Computed values

At the DFT (r2SCAN) level, Cr2 Mn1 S1 Se3 [Cm] shows an ω_max of 351 cm-1, a frequency of the highest longitudinal optical (LO) mode at the Γ point of 346 cm-1, an average phonon wavenumber of 186 cm-1, a Debye temp. (from avg. phonon frequency) of 356 K, a widest phononic band gap of 0 cm-1 and a zero-point vibrational energy (ZPVE) of 34.5 meV per atom.
At the DFT (r2SCAN) level, NaAsS2 [P21/c] shows an ε(0) of 8.
At the r2SCAN+SOC level, conduction electrons in Ca2V2O7 (calcium pyrovanadate) [C2/m] shows a highest power factor normalised by the relaxation time at 300 K of 14 ×10¹⁰ W/(m K² s), a highest power factor normalised by the relaxation time at 600 K of 19 ×10¹⁰ W/(m K² s) and a highest power factor normalised by the relaxation time at 900 K of 17 ×10¹⁰ W/(m K² s).
According to DFT (r2SCAN), NaSr3BiO6 [R-3c] (at 300 K) has a cutoff frequency for 50% of the phonon heat transport in 100 nm grains of 64 cm-1 and a cutoff frequency for 90% of the phonon heat transport in 100 nm grains of 165 cm-1.
At the r2SCAN and HSE06 level, Ca1 O4 Y1 [Cm] shows a high-frequency dielectric constant ε∞ of 3.20, an ionic permittivity of 5.84, an optical refractive index of 1.79, an optical birefringence of 0.179, a below-gap reflectance of 0.080 and an electronic dipole polarizability of 8.44 Å³ per formula unit.
At the DFT (r2SCAN) level, Er3 F5 O2 [Pnma] shows a root-mean-square displacement of Er along one axis at 298 K of 0.064 Å, a root-mean-square displacement of O along one axis at 298 K of 0.071 Å and a root-mean-square displacement of F along one axis at 298 K of 0.101 Å.
At the DFT (r2SCAN) level, Au2 La1 Si2 [I4/mmm] shows a F_vib(50 K) of 28 meV per atom, a F_vib(100 K) of 22 meV per atom, a F_vib(200 K) of -2 meV per atom, a F_vib(298 K) of -37 meV per atom, a F_vib(600 K) of -188 meV per atom and a F_vib(1000 K) of -446 meV per atom.
At the r2SCAN+SOC level, conduction electrons in triclinic niobium trisulfide (remark: The undoped crystal's own electrons and holes change the coefficient by 10 μV/K or more up to 10¹⁹ per cm³ at 600 K and up to 10²⁰ at 900 K, and the second set's often at heavier doping and lower temperature too. Those values hang on the gap, and on giving electrons and holes the same relaxation time. r2SCAN usually makes a gap too narrow. HSE06 gives these bands a gap of 1.09 eV) shows a thermopower at 600 K for a doping level of 1e+18 cm⁻³ of -327 uV/K, a thermopower at 600 K for a doping level of 1e+19 cm⁻³ of -386 uV/K, a thermopower at 600 K for a doping level of 1e+20 cm⁻³ of -226 uV/K and a thermopower at 600 K for a doping level of 1e+21 cm⁻³ of -83 uV/K.
At the r2SCAN and r2SCAN+rVV10 level, Rb2 Se2 Te1 [Cmc21] shows a high-frequency dielectric constant ε∞ of 6.40, an ionic permittivity of 3.61, an optical refractive index of 2.53, an optical birefringence of 0.985, a below-gap reflectance of 0.188 and an electronic dipole polarizability of 26.5 Å³ per formula unit.
According to r2SCAN+U and HSE06, NiSiO3 (nickel metasilicate) [C2/c] has a maximum polar LO phonon wavenumber of 1136 cm-1.
According to hybrid DFT (HSE06), Ag2 F6 Ru1 [C2/m] has a high-frequency dielectric constant ε∞ of 3.03, an optical refractive index of 1.74, an optical birefringence of 0.022, a below-gap reflectance of 0.073 and an electronic dipole polarizability of 12.8 Å³ per formula unit.
According to r2SCAN+SOC, p-type conduction in In2 P2 Sr1 [P63/mmc] (remark: The undoped crystal's own electrons and holes change the coefficient by 10 μV/K or more up to 10¹⁸ per cm³ at 900 K, and the second set's often at heavier doping and lower temperature too. Those values hang on the gap, and on giving electrons and holes the same relaxation time. r2SCAN usually makes a gap too narrow. HSE06 gives these bands a gap of 1.03 eV) has a highest power factor normalised by the relaxation time at 300 K of 3.0 ×10¹⁰ W/(m K² s), a highest power factor normalised by the relaxation time at 600 K of 7.6 ×10¹⁰ W/(m K² s) and a highest power factor normalised by the relaxation time at 900 K of 12 ×10¹⁰ W/(m K² s).